Computed values

TASK gives monoclinic MoPbBa$_{2}$O$_{6}$ (space group C2/m, no. 12) an electron effective mass m* of 0.71 m₀.
Experimentally, SiO2 (coesite, C2/c) has a = 7.143, c = 12.36 Å (296 K, monoclinic setting with gamma = 120 deg, X-ray diffraction, on the paper's own axes). Experimentally, unstrained SiO2 (α tridymite, C2/c) has a density of 2270 kg/m³. r²SCAN predicts that coesite (silicon(IV) oxide) (space group C2/c, no. 15) ((100) in-plane biaxial strain of +1%) has an a of 7.138 Å, a unit cell dimension b of 12.53 Å, a cell parameter along the c axis of 7.208 Å, a volumetric mass density of 2.855 g cm⁻³, a mean NN distance of 1.615 Å and a smallest first-neighbour distance of silicon of 1.607 Å.
HSE predicts that tetragonal MnLiSb (space group P4/nmm, no. 129) (remark: not the ground state) has a density of states N(E) averaged over approximately E$_{F}$ ± 0.2 eV of 0.124 states/eV per atom, a DOS spin polarization near E$_{F}$ of -15.46 % and a largest local magnetic moment (spin contribution) of 4.506 μ_B.
PET-OMat-S (machine-learned potential) predicts that monoclinic Ni$_{4}$CoSi$_{10}$ (space group C2/m, no. 12) has a V/N of 13.1 A^3/atom.